SrTa4O11 (P6322), Ag substituting for Ta (site 1 of 2), 1 in 8 / r2SCAN meta-GGA / unit-cell parameter a 6.253 Å / c 12.33 Å / avg. dopant–NN distance (6 neighbors) 1.998 Å / relative change in volume per atom -0.503 %
Mg<sub>3</sub>IrGa<sub>3</sub>Ge<sub>2</sub> (P31m, #157) / r2SCAN meta-GGA / unit-cell parameter a 6.798 Å / c 3.926 Å
ScHfZrTi5 (Amm2) / r2SCAN meta-GGA / V/N 19 A^3/atom
RhPdZnAl (110) (P4mm, #99), slab thickness = 4.3 Å / BLYP / E<sub>vac</sub> − E<sub>F</sub> 4.2 eV
BaMgO<sub>2</sub> (010) (Pnma, #62), slab thickness = 6.9 Å / r2SCAN meta-GGA (remark: doubtful: it includes the strain energy of another functional's geometry) / surface formation energy 0.9 J m⁻²
Y3Si2 (P4/mbm), neutral He interstitial, 30-atom cell / r2SCAN meta-GGA / DOS near E<sub>F</sub> (about ±0.4 eV) 0.754 states/eV per atom
La<sub>2</sub>W<sub>2</sub>O<sub>9</sub> (P-1, #2), Sr incorporated on the La sublattice (Sr<sub>La</sub>) (site 2 of 2), site fraction 1/4 / r²SCANh / computed largest gap near E<sub>F</sub> 2.377 eV / computed highest occupied to lowest unoccupied eigenvalue gap 2.037 eV / total magnetization of the cell 1 μB / largest on-site spin moment 0.544 μB
Hf<sub>2</sub>ZrSiC<sub>4</sub> (11-20) (P3m1, #156), slab thickness = 7.0 Å / r2SCAN meta-GGA / conduction band minimum below the vacuum level 2.6 eV